DFT results

* Ti3TaNb4 (Immm): DFT-r2SCAN calculated energy gap 0.00 eV